DFT results

r²SCAN+rVV10 run on P-4m2 HgCdTe2(100) [zincblende (110)] on Cmc21 Sr2Nb2O7(010) finished: work of separation = 0.227 J/m², shortest distance across = 3.13 Å, interface dipole = -0.242 eV
r²SCAN+rVV10 run on LiCl (100) on top of HfS₂ (0001) finished: work of separation = 0.211 J/m², shortest distance across = 3.33 Å, interface dipole = -0.0310 eV
r²SCAN+rVV10 run on F-43m BP(100) on Pmc21 ScAlN2(010) [wurtzite (10-10)] finished: work of separation = 2.85 J/m², shortest distance across = 1.37 Å, interface dipole = 3.53 eV
r²SCAN+rVV10 run on TaTe₄ (100) on top of monoclinic HfO₂ (11-1) (remark: this method failed a lab check: work of separation) finished: work of separation = 0.445 J/m²
r²SCAN+rVV10 run on Au (100) on top of CaO (100), coincidence cell 2 (remark: this method failed a lab check: work of separation) finished: work of separation = 0.885 J/m²
r²SCAN+rVV10 run on Fm-3m NaF(100) on C2/c LuNbO4(110), fit 3 finished: work of separation = 0.827 J/m², shortest distance across = 2.15 Å, interface dipole = -0.546 eV
r²SCAN+rVV10 run on SrCN₂ (01-12) on top of Ga₂Se₃ (010) finished: work of separation = 0.977 J/m², shortest distance across = 2.00 Å, interface dipole = -1.64 eV
r²SCAN+rVV10 run on Ni (100) on top of ScTaO₄ (010) (remark: this method failed a lab check: work of separation) finished: work of separation = 1.56 J/m²
r²SCAN+rVV10 run on RuO₂ (100) on top of Tm₂O₂S (0001) (remark: this method failed a lab check: work of separation) finished: work of separation = 1.70 J/m²
r²SCAN+rVV10 run on F-43m InSb(110) on Fm-3m CaTe(100) finished: work of separation = 0.415 J/m², shortest distance across = 3.12 Å, interface dipole = 0.730 eV
r²SCAN+rVV10 run on GaAs (110) on top of PbTe (110) finished: work of separation = 0.424 J/m², shortest distance across = 2.64 Å, interface dipole = 0.507 eV
r²SCAN+rVV10 run on MgBr₂ (0001) on top of tetragonal PbTiO₃ (100) finished: work of separation = 0.274 J/m², shortest distance across = 3.12 Å, interface dipole = -0.306 eV
r²SCAN+rVV10 run on BaSe (100) on top of BaO₂ (110), coincidence cell 2 finished: work of separation = 0.411 J/m², shortest distance across = 2.85 Å, interface dipole = 1.13 eV
r²SCAN+rVV10 run on Ba₂ZnAs₂ (110) on top of BaCO₃ (001) finished: work of separation = 0.683 J/m², shortest distance across = 2.69 Å, interface dipole = 1.48 eV
r²SCAN+rVV10 run on ScSi (001) on top of AlN (11-20), coincidence cell 2 (remark: this method failed a lab check: work of separation) finished: work of separation = 2.03 J/m²
r²SCAN+rVV10 run on Pb (110) on top of monoclinic HfO₂ (10-1) (remark: this method failed a lab check: work of separation) finished: work of separation = 0.672 J/m²
r²SCAN+rVV10 run on YSi (010) on top of MoSe₂ (0001) (remark: this method failed a lab check: work of separation) finished: work of separation = 1.10 J/m²
r²SCAN+rVV10 run on Fm-3m Pt(111) on P63/mmc TiSe(10-10) finished: work of separation = 3.42 J/m², shortest distance across = 2.40 Å, contact potential = 1.86 eV
r²SCAN+rVV10 run on hexagonal CdS (10-10) on top of InSe (0001) (P6₃/mmc) finished: work of separation = 0.318 J/m², shortest distance across = 3.07 Å, interface dipole = 0.639 eV
r²SCAN+rVV10 run on Sm (0001) on top of hexagonal GaN (0001)A (remark: this method failed a lab check: work of separation) finished: work of separation = 3.48 J/m²
r²SCAN+rVV10 run on SrF₂ (110) on top of SiGe (110), coincidence cell 2 finished: work of separation = 0.223 J/m², shortest distance across = 3.08 Å, interface dipole = -0.207 eV
r²SCAN+rVV10 run on CaTiO₃ (010) on top of Gd₃NbO₇ (010) finished: work of separation = 1.58 J/m², shortest distance across = 1.79 Å, interface dipole = 0.199 eV
r²SCAN+rVV10 run on ZrB₂ (0001) on top of SrPd₅ (0001) finished: work of separation = 5.11 J/m², shortest distance across = 2.63 Å, contact potential = -0.344 eV
r²SCAN+rVV10 run on AlAs (110) on top of Cs₂PtC₂ (10-10) finished: work of separation = 0.325 J/m², shortest distance across = 3.71 Å, interface dipole = 2.53 eV